First-principles data

AuCaPt2Y2 [No. 107] | r²SCAN+D3(BJ)-ATM | electronic density of states near the Fermi level (within about 0.4 eV): 0.523 states/eV per atom
CuPZn [No. 189] | HSE06 hybrid DFT | electronic density of states near the Fermi level (within about 0.2 eV): 0.197 states/eV per atom
As2Ga3N [No. 156], pressurized to 3 GPa | DFT-LDA | average volume per atom: 17.7 Å³/atom
CdGeRb2S4 [No. 82] | AM05 | E_form: -0.87 eV atom⁻¹
CdHgZn4Se2Te4 [C2] | GGA-PBEsol | electron band mass: 0.05 m_0
MgS3Zn2 [No. 44] | r2SCAN meta-GGA | ρ: 3.379 g/cm^3 | mean NN distance: 2.352 Å | unit cell dimension a: 3.870 Å | length of lattice vector b: 11.63 Å | unit-cell parameter c: 5.488 Å | avg. NN distance at the S site (4 neighbors): 2.374 Å
RhIn2 [I4/mcm] | HSE06 hybrid DFT | B0: 28 GPa
CuPd2Ti [No. 139] | HSE06 hybrid DFT | average volume per atom: 14.1 Å³/atom